Computed values

SG4 predicts that orthorhombic CaSn2Se3 in Immm (remark: doubtful) has an average high-frequency dielectric constant of 18.39 and a directionally averaged long-wavelength refractive index of 4.288.

PBEsol predicts that monoclinic Ba2ZnO2BrCl in Cm has an average high-frequency dielectric constant of 3.758 and a directionally averaged long-wavelength refractive index of 1.938.

PBEsol predicts that tetragonal MgIn2GeN4 in I-42m (remark: doubtful) has an average high-frequency dielectric constant of 6.875 and a directionally averaged long-wavelength refractive index of 2.622.

r²SCAN+D3(BJ) gives tetragonal K2MgGeSe4 in I-42m ((110) plane strained biaxially by +3.6%, remaining dimensions unchanged) an average high-frequency dielectric constant of 4.484 and a directionally averaged long-wavelength refractive index of 2.118.

PBEsol gives rhombohedral KScTe2 in R3m (remark: doubtful) an average high-frequency dielectric constant of 8.566 and a directionally averaged long-wavelength refractive index of 2.927.

r2SCAN gives AgGeNS in C2/c (remark: doubtful) an average high-frequency dielectric constant of 5.941 and a directionally averaged long-wavelength refractive index of 2.438.

r²SCAN+D3(BJ) gives tetragonal NaLiCdTiO4 in I-4 an average high-frequency dielectric constant of 3.374, a directionally averaged long-wavelength refractive index of 1.837 and a birefringence n∥ − n⊥ relative to the optic axis of 0.057.

PBEsol predicts that monoclinic Ca3Al2GaSi2TaO14 in C2 has an average high-frequency dielectric constant of 3.404 and a directionally averaged long-wavelength refractive index of 1.845.